Simulation summary

| crystal | system | method | remark | overall reaction energy per atom removed [eV] |
|---|---|---|---|---|
| LaCl$_3$ surface with (10$\bar{1}$0) orientation | reaction La* + 3 Cl* + 2 H2(g) → La vacancy + LaH2Cl(g) + 2 HCl(g) at a top La atom (originally bonded to 8 Cl), 1.96 nm² cell | RPBE//r2SCAN+rVV10 | r2SCAN+rVV10 missed its lab check on which materials etch | 6.89 |
| fluorinated ($\bar{1}$11) surface of monoclinic ZrO$_2$ with 18.0 F atoms per nm² | reaction Zr* + 4 F* + HCl(g) → Zr vacancy + ZrF3Cl(g) + HF(g) at a top Zr atom (originally bonded to 6 F; already out on the surface, 6.4 Å from its lattice site), in a rebuilt form of the surface, 1.33 nm² cell | RPBE//r2SCAN+rVV10 | r2SCAN+rVV10 missed its lab check on which materials etch; the surface has many rebuilt forms, and lower ones may exist; the surface is metastable, as it has a lower form | 1.13 |
| fluorinated α-Al2O3(0001), with 15.3 F per nm² | reaction Al* + 3 F* + 3 CF3COOH(g) → Al vacancy + Al(CF3COO)3(g) + 3 HF(g) at a top Al atom (originally bonded to 3 O and 3 F), 1.37 nm² cell | HSE06-D3(BJ)//r2SCAN+rVV10 | r2SCAN+rVV10 missed its lab check on which materials etch | 4.56 |
| chlorinated ($\bar{1}$11) facet of m-HfO$_2$ carrying 9.2 Cl per square nanometre | reaction Hf* + 4 Cl* + 3 CH3COOH(g) → Hf vacancy + HfCl(CH3COO)3(g) + 3 HCl(g) at a top Hf atom (originally bonded to 4 O and 3 Cl), 1.31 nm² cell | ωB97M-V//r2SCAN+rVV10 | r2SCAN+rVV10 missed its lab check on which materials etch; includes the strain of a crowded layer; may include a rearrangement of the surface | 1.23 |